Simulation summary

compound	case	method	remark	vacuum level at the polarization's positive face minus that at its negative face [eV]
freestanding HfO₂ membrane with (101) faces and 8 cation layers, derived from the polar oIII polymorph (Pca2_1)	polarization along c, 1 F⁻ adsorbed on the positive surface and 1 H⁺ on the negative surface per 36 Å² cell	PBEsol on r2SCAN+rVV10 geometries	not checked against measurements; sensitive to the arrangement of H	0.84
a free-standing (011) film of 8 cation layers cut from polar orthorhombic (Pca21) Hf0.5Zr0.5O2	polar axis c, Hf and Zr in alternate planes, with 1 × (OH⁻ added on the positive face and H⁺ added on the negative face) per 37 Å² cell	HSE06 on r2SCAN+rVV10 geometries	not checked against measurements; sensitive to the arrangement of H	1.43
freestanding ZrO₂ membrane with (001) faces and 6 cation layers, derived from the polar oIII polymorph (Pca2_1)	polar axis along c, NH substituted for O, 1 per face per 27 Å² cell, face polarity as cut	r2SCAN on r2SCAN+rVV10 geometries	not checked against measurements; the film left that phase as it relaxed, and what it became depends on the search; sensitive to the arrangement of H	0.00